Computed values

CaPtGe in Pnma by DFT (r2SCAN) => DOS at the Fermi level (SOC included) 0.41 per eV per atom
orthorhombic BiPbAu2 in Amm2 by DFT (r2SCAN) => DOS at the Fermi level (SOC included) 0.41 per eV per atom
orthorhombic SnGa3Ba2 in Fmmm by DFT (r2SCAN) => DOS at the Fermi level (SOC included) 0.29 per eV per atom
orthorhombic AuBa2TeSe5 in Cmc2_1 by r2SCAN+rVV10 => DOS at the Fermi level (SOC included) 0.20 per eV per atom
orthorhombic Al3AuSr2 in Fmmm by DFT (r2SCAN) => DOS at the Fermi level (SOC included) 0.56 per eV per atom
BaInSb in Pnma by r2SCAN+rVV10 => DOS at the Fermi level (SOC included) 0.08 per eV per atom
tetragonal AuFeSc2C in P4/mmm by DFT (r2SCAN) => DOS at the Fermi level (SOC included) 0.33 per eV per atom
orthorhombic SnGa2La2 in Cmcm by DFT (r2SCAN) => DOS at the Fermi level (SOC included) 0.35 per eV per atom